zinc-blende BP in No. 216, Bi$_\text{B}$; r2SCAN; unpaired electrons (charge +2): 0.0; unpaired electrons (charge +1): 1; unpaired electrons (charge 0): 0.0; local moment on the Bi atom (charge +1, in its PAW sphere): 0.00 μB
sphalerite-type CdTe, Zr$_\text{Cd}$; r2SCAN+rVV10 (remark: the spin is unsure); unpaired electrons (charge +2): 0.0; unpaired electrons (charge +1): 1; unpaired electrons (charge 0): 2; local moment on the Zr atom (charge +1, in its PAW sphere): 0.65 μB; local moment on the Zr atom (charge 0, in its PAW sphere): 1.14 μB
Al$_{2}$MgO$_{4}$ spinel, Pt$_\text{Mg}$; r2SCAN (remark: the spin is unsure); unpaired electrons (charge +3): 1; unpaired electrons (charge +2): 2; unpaired electrons (charge +1): 3; unpaired electrons (charge 0): 2; unpaired electrons (charge -1): 1; unpaired electrons (charge -2): 0.0
Al$_{3}$InP$_{4}$ in No. 215, Ir$_\text{In}$, ordered alloy; r2SCAN (remark: the spin is unsure); unpaired electrons (charge +2): 0.0; unpaired electrons (charge +1): 1; local moment on the Ir atom (charge +1, in its PAW sphere): 0.37 μB